First-principles data

Co5NbTi4 (P4/mmm) (at 4 GPa) was studied in PBEsol, where its computed band gap equals 0.00 eV.
Nb2BaCu2O7 (I4/mmm) was studied in MACE-MPA-0 (machine-learned potential) (remark: without LO-TO splitting), where its highest-frequency Γ mode without LO–TO splitting equals 536 cm-1.
Within PBEsol, Al3Co2W3 (P-62m) is found to have a near-Fermi-level density of states (DOS, window half-width ≈ 0.2 eV) of 0.649 states/eV per atom.
Within PBEsol, SnInCu2 (Pmmn) (started as Pmmn) is found to have an atomic volume of 18.1 A^3/atom.
Al4GaP2As3 (R3m) was studied in SevenNet-l3i5 (machine-learned potential), where its second-order elastic constant C44 equals 30.00 GPa, its Poisson's ratio (Voigt–Reuss–Hill average) equals 0.291, its HV (empirical estimate) equals 5.219 GPa, its aggregate compressional wave velocity VP equals 5.837 km s⁻¹, its isotropic aggregate VS equals 3.167 km s⁻¹ and its θD from the mean sound velocity equals 373.3 K.
Ni2MnNb (I4/mmm) was studied in r2SCAN, where its formation energy per atom equals -0.17 eV/atom.
Within PBEsol, Mo2W3 (Fmmm) (+1.5% uniaxial strain along [001], other dimensions held) is found to have a near-Fermi-level density of states (DOS, window half-width ≈ 0.2 eV) of 0.544 states/eV per atom and a uniaxial stress (tension positive) of 7.082 GPa.
Within r2SCAN, wurtz-stannite GaCd2AgS4 (-3.6% uniaxial strain along [001], other dimensions held) is found to have a directional harmonic mean hole mass ⟨1/mh*⟩⁻¹ of 0.534 m0, an E_strain of 10.67 meV atom⁻¹ and a uniaxial stress (tension positive) of -3.811 GPa.
HgPbSe2 (P-3m1) was studied in WC (remark: doubtful: it includes the strain energy of another functional's geometry), where its relative energy vs. the P3m1 polymorph equals 33.10 meV atom⁻¹.
CoCdCsH6 (P312) (at 12 GPa) was studied in HSE06 (remark: doubtful), where its conduction-band effective mass equals 1.16 m0.
AuLiH2S2 (Pm) was studied in r2SCAN, where its ρ equals 4.561 g/cm³, its mean nearest-neighbour distance equals 1.704 Å, its a-axis lattice constant equals 4.784 Å, its lattice constant b equals 4.218 Å, its unit-cell parameter c equals 4.882 Å and its angle β between the conventional lattice vectors a and c equals 93.73 deg.
Within PBEsol, NiCo3Pt (R3m) (+0.75% uniaxial strain along [010]) is found to have a magnetic moment of 1.22 Bohr magnetons per atom.
Within MN15-L, NiRuWSi3 (R3m) is found to have a computed band gap of 0.19 eV.
Within PET-OMat-S+D3(BJ) (machine-learned potential), SbSe2 (C2/m) (+1% biaxial strain in the (001) plane) is found to have an atomic volume of 27.7 A^3/atom.
Within PBEsol, Ta2V3W (R-3m) (-1% biaxial strain in the (11-20) plane) (remark: doubtful: the average over energy may be far from the value at the Fermi level itself, and can even change the other way) is found to have a near-Fermi-level density of states (DOS, window half-width ≈ 0.2 eV) of 0.572 states/eV per atom.
Within r2SCAN, NiPd2CoFe4 (I4/mmm) (-1.2% biaxial strain in the (001) plane) is found to have an atomic volume of 12.5 A^3/atom.